DFT results

fluorinated monoclinic ZrO2(-111), with 18.0 F per nm², reaction Zr* + 4 F* + 3 C2H6(g) → Zr vacancy + ZrF(C2H5)3(g) + 3 HF(g) at a top Zr atom (originally bonded to already come out onto the surface, 6.4 Å from its site, and has 6 F), in a rebuilt form of the surface, 1.33 nm² cell; r²SCAN+rVV10 (remark: this method missed its lab check on which materials etch; the surface has many rebuilt forms, and lower ones may exist; the surface is metastable, as it has a lower form); overall reaction energy per removed atom 10.13 eV
the gas-phase dissociative electron attachment e⁻ + AlH2(nPr) → AlH(nPr)⁻ + H; r²SCAN-D4//ωB97X-D3(BJ) (remark: not checked against measurements); thermochemical reaction threshold ΔE(0 K) 2.55 eV
m-HfO2, complex of W on the Hf site and interstitial O, charge 0, atom: O with 1 W at 1.97 Å, 2 Hf at 2.22 to 2.28 Å and 4 O at 2.26 to 2.51 Å, part of the defect; HSE06 ΔSCF on r²SCAN geometries (remark: such values missed their lab check); O 1s core-level binding energy shift relative to the average over O sites in the perfect crystal -0.44 eV
a-InGaZnO4 (cooling rate 3 K/ps), In atom (bonded to 5 O and 1 H; to 6 O without the defect; 1.96 Å from the defect) at an O vacancy holding one H (charge +1; as H on metal; the missing O was bonded to 2 Ga and 1 Zn; nearest metals Ga at 1.8 Å, Ga at 2.0 Å, Zn at 2.7 Å, Zn at 2.9 Å and Zn at 3.2 Å); r2SCAN (remark: such values missed their lab check, which had only other elements; a learned potential made the glass); QCC C_Q for In-115 -153 MHz; electric-field-gradient (EFG) asymmetry η 0.58
cubic NiP2; rev-vdW-DF2; energy of a C2/c polymorph relative to this structure 0.035 eV/atom
SOCl2 adsorbed on silicon (100)-(2×1) terminated with one Cl per dimer atom, coverage 0.85 per nm², reacted: split into SCl2 (unbound) and O (on Si), 1 S-O bond opened; r²SCAN+rVV10 (remark: not checked against measurements; other products may be lower); reactive adsorption energy relative to the gas-phase molecule (negative = exothermic) -2.55 eV
fifth transition state in the aqueous cleavage of the Si-N bond of Si(NH2)2(OH)-N(SiH3)2 (a cluster model of silicon nitride) by acid hydrolysis with H3O⁺, 3 further explicit waters, etchant at 1 mol/L, associative path; at this point: Si-N breaks; B3LYP-D4/C-PCM; silicon–nitrogen separation along the bond to the leaving group 2.640 Å; abs(ν_imag) 90 cm^-1
C2H5* dissociation to C2H4* + H* over O-precovered (10.9 nm⁻²), Al-terminated θ-CuAl2(001), A = 1.46 nm²; rev-vdW-DF2 (remark: this method missed its lab check on clean surfaces' barriers; the surface itself rearranges; the layer rearranges into a higher form than its reference, and a lower one may exist; the layer has a lower arrangement that the search missed; may include a further rebuilding of the surface); ETS − E(separately adsorbed products) 0.57 eV